Simulation summary

r2SCAN+SOC predicts that PtAg3 [Pm-3m] has a formation energy per atom of 0.0 eV per atom.
HSE06 gives C7Si6Sn [No. 44] a formation energy per atom of -0.1 eV per atom.